When a (110)-oriented FeGa4Rh5 surface [P4/mmm] (8.4-Å-thick slab) is calculated with r²SCAN, the density of electronic states g(E) within roughly 0.2 eV on either side of the Fermi level is 0.442 states/eV per atom, the spin polarization near E_F is -6.02 % and the highest spin moment of any atom is 3.504 μ_B.

We ran vdW-DF-C09 on Rh4Co [I4/m] and found that its density of electronic states g(E) within roughly 0.2 eV on either side of the Fermi level is 1.427 states/eV per atom, its spin polarization near E_F is -3.79 % and its highest spin moment of any atom is 1.548 μ_B.

When a nanosheet of AgBrCl [Cm] (1L) is calculated with mBEEF, the density of electronic states g(E) within roughly 0.2 eV on either side of the Fermi level is 1.038 states/eV per atom.

When a nanosheet of S5SeTa2W [Cm] (1L) is calculated with r2SCAN-L, the density of electronic states g(E) within roughly 0.2 eV on either side of the Fermi level is 0.580 states/eV per atom.

We ran LDA on a (110)-oriented CuTaZn2 surface [P4mm] (7.9-Å-thick slab) and found that its density of electronic states g(E) within roughly 0.2 eV on either side of the Fermi level is 0.576 states/eV per atom.

When a (001)-oriented film of Ag6Au5Ga (approximately 12 Å in thickness, {110}-oriented with respect to the parent tetragonal axes) is calculated with r²SCAN (remark: doubtful), the density of electronic states g(E) within roughly 0.2 eV on either side of the Fermi level is 0.298 states/eV per atom.

We ran LDA on a (10-10)-oriented film of BaInRh2 (~12 Å thick, indexed on the ordered crystal's axes, outermost Rh replaced by Cu) and found that its density of electronic states g(E) within roughly 0.2 eV on either side of the Fermi level is 0.782 states/eV per atom.

We ran rVV10 on a nanosheet of CoSTe [P3m1] (4-layer) and found that its density of electronic states g(E) within roughly 0.2 eV on either side of the Fermi level is 0.604 states/eV per atom.

We ran GGA-PBEsol on a (110)-oriented film of IrNb2Pd (t ≈ 8 Å, outermost Nb atoms replaced with Ti) and found that its density of electronic states g(E) within roughly 0.2 eV on either side of the Fermi level is 0.806 states/eV per atom.

When a (100)-oriented SSc3Se2 surface [Immm] (9.4-Å-thick slab) is calculated with r2SCAN+SOC, the density of electronic states g(E) within roughly 0.2 eV on either side of the Fermi level is 0.660 states/eV per atom.

When a (100)-oriented HfSiTa surface [P4/nmm] (5.7-Å-thick slab) is calculated with HISS, the density of electronic states g(E) within roughly 0.2 eV on either side of the Fermi level is 0.606 states/eV per atom.

We ran MS-B86bl on Cu3PdPt2 [P4/mmm] and found that its density of electronic states g(E) within roughly 0.2 eV on either side of the Fermi level is 1.027 states/eV per atom.

When a (0001)-oriented InPd3 surface [P63/mmc] (20.4-Å-thick slab) is calculated with GGA-PBEsol, the density of electronic states g(E) within roughly 0.2 eV on either side of the Fermi level is 0.852 states/eV per atom.

When a (010)-oriented GeMn6V5 surface [Cmmm] (12.0-Å-thick slab) is calculated with GGA-PBEsol (remark: doubtful), the density of electronic states g(E) within roughly 0.2 eV on either side of the Fermi level is 0.830 states/eV per atom, the spin polarization near E_F is -12.85 % and the highest spin moment of any atom is 1.446 μ_B.

We ran HSE on a (010)-oriented Nb2Ta surface [Cmmm] (6.9-Å-thick slab) and found that its density of electronic states g(E) within roughly 0.2 eV on either side of the Fermi level is 0.999 states/eV per atom.

We ran r2SCAN+SOC on a (0001)-oriented Al2Ga2Rh3 surface [R-3m] (6.7-Å-thick slab) and found that its density of electronic states g(E) within roughly 0.2 eV on either side of the Fermi level is 0.483 states/eV per atom.

When a (001)-oriented AlInPSb surface [P21/m] (9.7-Å-thick slab) is calculated with r2SCAN+SOC, the density of electronic states g(E) within roughly 0.2 eV on either side of the Fermi level is 0.387 states/eV per atom.

We ran GGA-PBEsol on Co4Pt5Cu [P4/mmm] and found that its density of electronic states g(E) within roughly 0.2 eV on either side of the Fermi level is 0.986 states/eV per atom, its spin polarization near E_F is -57.41 % and its highest spin moment of any atom is 1.908 μ_B.

We ran r2SCAN+D3(BJ) on a (11-20)-oriented C2MgSSc4 surface [P-6m2] (6.7-Å-thick slab) and found that its density of electronic states g(E) within roughly 0.2 eV on either side of the Fermi level is 0.403 states/eV per atom.

We ran HSE on a (110)-oriented RuZnZr2 surface [P4/mmm] (4.6-Å-thick slab) and found that its density of electronic states g(E) within roughly 0.2 eV on either side of the Fermi level is 0.878 states/eV per atom.

We ran SOGGA on Pd4CuSn [C2/m] and found that its density of electronic states g(E) within roughly 0.2 eV on either side of the Fermi level is 0.434 states/eV per atom.

We ran LDA on a nanosheet of HfMoSe8Sn2 [C2/m] (2-layer) (remark: not the ground state) and found that its density of electronic states g(E) within roughly 0.2 eV on either side of the Fermi level is 0.524 states/eV per atom and its highest spin moment of any atom is 0.005 μ_B.

When a (10-10)-oriented CoIr2Sc3 surface [P-3m1] (11.6-Å-thick slab) is calculated with SOGGA, the density of electronic states g(E) within roughly 0.2 eV on either side of the Fermi level is 0.589 states/eV per atom, the spin polarization near E_F is -1.95 % and the highest spin moment of any atom is 0.719 μ_B.

We ran vdW-DF3-opt1 on a (0001)-oriented Al3Rh2 surface [P-3m1] (10.2-Å-thick slab) and found that its density of electronic states g(E) within roughly 0.2 eV on either side of the Fermi level is 0.528 states/eV per atom.

We ran r²SCAN on a (001)-oriented Pd4Si2Sr surface [P42/mnm] (7.5-Å-thick slab) and found that its density of electronic states g(E) within roughly 0.2 eV on either side of the Fermi level is 0.414 states/eV per atom.

We ran vdW-DF-cx on a (010)-oriented Co2Fe3Mn surface [Cmmm] (17.9-Å-thick slab) and found that its density of electronic states g(E) within roughly 0.2 eV on either side of the Fermi level is 0.993 states/eV per atom, its spin polarization near E_F is 26.61 % and its highest spin moment of any atom is 2.749 μ_B.

When a (11-20)-oriented C3SiTiW surface [P3m1] (9.5-Å-thick slab) is calculated with mBEEF, the density of electronic states g(E) within roughly 0.2 eV on either side of the Fermi level is 0.300 states/eV per atom.

We ran r2SCAN+SOC on a (100)-oriented Ir8Mo surface [I4/mmm] (16.3-Å-thick slab) and found that its density of electronic states g(E) within roughly 0.2 eV on either side of the Fermi level is 0.891 states/eV per atom.

We ran GGA-PBEsol on a (100)-oriented Ca2Cu9Sr surface [C2/m] (4.2-Å-thick slab) (remark: doubtful: the k-mesh, or the interpolation on it, may be too coarse) and found that its density of electronic states g(E) within roughly 0.2 eV on either side of the Fermi level is 0.343 states/eV per atom.

When a (001)-oriented film of Co3Ru2 (slab thickness ca. 13 Å, Miller indices {110} in the underlying cubic lattice, Cu substitution at the outermost Ru positions) is calculated with r²SCAN, the density of electronic states g(E) within roughly 0.2 eV on either side of the Fermi level is 0.868 states/eV per atom, the spin polarization near E_F is -52.18 % and the highest spin moment of any atom is 1.952 μ_B.

We ran r²SCAN on a (11-20)-oriented Ca2Ga2Mg2Sr surface [R-3m] (12.1-Å-thick slab) and found that its density of electronic states g(E) within roughly 0.2 eV on either side of the Fermi level is 0.567 states/eV per atom.

When the (100) surface of CaAuBi2 [I4/mmm] (9.4 Å film) is calculated with GGA-PBEsol, the density of electronic states g(E) within roughly 0.2 eV on either side of the Fermi level is 0.508 states/eV per atom.